{"formula": "TaMoB₂(111) surface", "sg": "Amm2, no. 38", "xc": "BEEF-vdW, on RPBE's structures", "adsorption energy ΔE_O calculated with the BEEF-vdW functional [eV]": -1.39}
{"formula": "Hf₅BSb₃(101̄0) surface", "sg": "P6₃/mcm, no. 193", "xc": "BEEF-vdW, on RPBE's structures", "adsorption energy ΔE_O calculated with the BEEF-vdW functional [eV]": -2.92}
{"formula": "Mn4FeSi3", "sg": "P-31m", "case": "(0001) surface", "xc": "BEEF-vdW, on RPBE's structures", "adsorption energy ΔE_O calculated with the BEEF-vdW functional [eV]": -0.59}
{"formula": "Zr₄Ni₂N(111) surface", "sg": "Fd3̄m, no. 227", "xc": "BEEF-vdW, on RPBE's structures", "adsorption energy ΔE_O calculated with the BEEF-vdW functional [eV]": -3.03}
{"formula": "Ta₄BeB₃(001) surface", "sg": "Pmm2, no. 25", "xc": "BEEF-vdW, on RPBE's structures", "adsorption energy ΔE_O calculated with the BEEF-vdW functional [eV]": -1.29}
{"formula": "Fe₄CoGa₂(0001) surface", "sg": "R3̄m, no. 166", "xc": "BEEF-vdW, on RPBE's structures", "adsorption energy ΔE_O calculated with the BEEF-vdW functional [eV]": 0.07}
{"formula": "Y₃Ge₇(010) surface", "sg": "Cmmm, no. 65", "xc": "BEEF-vdW, on RPBE's structures", "adsorption energy ΔE_O calculated with the BEEF-vdW functional [eV]": -1.64}
{"formula": "Sc₄HfN₅(010) surface", "sg": "Immm, no. 71", "xc": "BEEF-vdW, on RPBE's structures", "adsorption energy ΔE_O calculated with the BEEF-vdW functional [eV]": -0.17}
{"formula": "Mn₂Co₂₁B₆(111) surface", "sg": "Fm3̄m, no. 225", "xc": "BEEF-vdW, on RPBE's structures", "adsorption energy ΔE_O calculated with the BEEF-vdW functional [eV]": -0.32}
{"formula": "Hf₂ZrN₂(0001) surface", "sg": "R3̄m, no. 166", "case": "slab: large", "xc": "BEEF-vdW, on RPBE's structures", "adsorption energy ΔE_O calculated with the BEEF-vdW functional [eV]": -3.58}
{"formula": "Heusler LuPd₂In(110) surface", "xc": "BEEF-vdW, on RPBE's structures", "adsorption energy ΔE_O calculated with the BEEF-vdW functional [eV]": -1.10, "BEEF-vdW-computed energy of adsorption for OOH [eV]": 1.89, "ΔE_O* − ΔE_OOH* (BEEF-vdW) [eV]": -2.99}
{"formula": "GdPtAl₂(010) surface", "sg": "Cmcm, no. 63", "xc": "BEEF-vdW, on RPBE's structures", "adsorption energy ΔE_O calculated with the BEEF-vdW functional [eV]": -2.78}
{"formula": "alpha-TiPt(001) surface", "xc": "BEEF-vdW, on RPBE's structures", "adsorption energy ΔE_O calculated with the BEEF-vdW functional [eV]": -2.02}
{"formula": "Mn3CoSi4", "sg": "R3", "case": "(10-11) surface", "xc": "BEEF-vdW, on RPBE's structures", "adsorption energy ΔE_O calculated with the BEEF-vdW functional [eV]": -0.66, "adsorption energy ΔE_N calculated with the BEEF-vdW functional [eV]": -0.10, "ΔE_N* − ΔE_O* from BEEF-vdW [eV]": 0.56}
{"formula": "CrB-type ZrSi(111) surface", "xc": "BEEF-vdW, on RPBE's structures", "adsorption energy ΔE_O calculated with the BEEF-vdW functional [eV]": -1.68}
{"formula": "Sc₄CSb₂(001) surface", "sg": "I4/mmm, no. 139", "xc": "BEEF-vdW, on RPBE's structures", "adsorption energy ΔE_O calculated with the BEEF-vdW functional [eV]": -0.98}